Zr6C5 (space group C2/m), (110) surface, 9.5 Å film / GGA-PBEsol / surface energy: 2.58 J/m²